First-principles data

Crystal; Case; Functional; Remark; Equilibrium charge state for EF = E_VBM of a-Si3N4 [e]; Defect charge state with the Fermi level at the conduction band edge of amorphous Si3N4 [e]
extra O atom at an interstitial site near the SiO2/Si3N4 interface; d = 2.4 Å from interface 1 into a-Si3N4, bonding: 2 Si (q = 0), 2 Si (q = -2); TASK; "one site in one model; shallow levels aren't counted"; 0.00; -2